Calculated properties

crystal  symmetry  case  functional  remark  result
rhombohedral GaInO4Zn  R3m, No. 160  point defect Pb_In, ordered host, defect charge +1, defect density 1E20/cm³, carrier scattering of phonons omitted, direction-averaged  PBEsol (partly with r2SCAN force constants) + T-matrix and Boltzmann transport  the same calculation in r2SCAN missed its lab check on dopants that give free carriers; the defect's scattering is probably a little low; the real, disordered material conducts heat much less well  phonon thermal conductivity at 300 K with mean free paths limited to 20 nm by boundary scattering 5.06 W/(m K); phonon thermal conductivity at 300 K with mean free paths limited to 100 nm by boundary scattering 8.67 W/(m K); phonon thermal conductivity at 300 K with mean free paths limited to 1000 nm by boundary scattering 14.2 W/(m K)
amorphous In-Ga-Zn oxide (In:Ga:Zn = 10:1:1)  -  O atom (bonded to 3 In; to 4 In without the defect; 2.92 Å from the defect) at an O vacancy (charge +2; the missing O was bonded to 3 In and 1 Ga; nearest metals Ga at 2.2 Å, In at 2.3 Å, In at 2.8 Å and Ga at 3.9 Å)  HSE06 on r2SCAN geometries  such values missed their lab check; a learned potential made the glass; includes a lasting rearrangement of the glass  oxygen-17 quadrupolar coupling C_Q -4.43 MHz
bare AlN(10-10)  -  ordered monolayer of the phosphonic acid C6H2F5O3P (R-PO(OH)2 → RPO3H* + H*, R = pentafluorophenyl, H* on a surface anion)  rev-vdW-DF2  not checked against measurements; a small difference, which magnifies errors; at one density or more, protons moved, so the layer isn't quite the equation's product  reaction energy per additional molecule as coverage goes from 2.59 to 3.24 nm⁻² (negative if favourable) -7.8 eV
exit-channel complex of the gas-phase W(CH3)2F4 + Al(CH3)3 → W(CH3)3F3 + Al(CH3)2F ligand exchange  -  2S+1 = 1  ωB97X-D3(BJ)  -  Al–F distance (bond formed in the reaction) 1.81 angstrom; Al-F Mayer bond order (bond formed by the reaction) 0.59
a-Ga-Zn-O (cation ratio Ga:Zn = 1:2)  -  O atom (bonded to 1 Ga and 2 Zn at 1.83 to 1.95 Å), non-defective cell, melt-quench realization 3  r2SCAN with semicore states  such values missed their lab check; a learned potential made the glass; the sign means little, as η is near 1  oxygen-17 quadrupolar coupling C_Q 4.40 MHz
β-Si3N4(0001) surface with 6.0 NH2/nm² and 6.0 NH/nm²  -  reaction N-H* + SiH2Me2 → N-SiHMe2* + H2 (first ligand exchange), lateral cell size 1.50 nm²  transition-state theory on r2SCAN+rVV10  this method missed its lab check on barriers  log_10 r for barrier crossing from the gas phase (r in s⁻¹ per unoccupied site, p = 1 Torr, T = 100 °C) -14.4; log_10 r for barrier crossing from the gas phase (r in s⁻¹ per unoccupied site, p = 1 Torr, T = 200 °C) -11.2; log_10 r for barrier crossing from the gas phase (r in s⁻¹ per unoccupied site, p = 1 Torr, T = 300 °C) -9.1; log_10 r for barrier crossing from the gas phase (r in s⁻¹ per unoccupied site, p = 1 Torr, T = 400 °C) -7.6; log10 of the rate constant (s⁻¹) for reaction from the adsorbed state at 100 °C -7.1; log10 of the rate constant (s⁻¹) for reaction from the adsorbed state at 200 °C -3.1
diffusion of the Al vacancy along the coincidence interface of NiAl(110) with O-terminated α-quartz SiO2(0001)  -  15:8 surface unit cells, twist angle 30°, in-plane strain in SiO2 of 2.9% and 0.8%  DFT-PBEsol  the same calculation in r2SCAN missed its lab check; an idealized interface  migration energy along [001] 2.58 eV; migration energy along [1-10] 2.87 eV; minimum migration barrier over directions, relative to the bulk value 0.68 eV; migration barrier in the easiest direction minus the bulk's, plus the segregation energy -0.54 eV
Zn(C2H5)2_ads + WCl5_ads → Zn(C2H5)2Cl_ads + WCl4_ads over W(110)  -  -  optB88-vdW//rev-vdW-DF2  the same calculation in rev-vdW-DF2 missed its lab check; only an estimate, as no saddle converged; the top lies below the separated reactants or products  barrier height from the separately adsorbed reactants 0.45 eV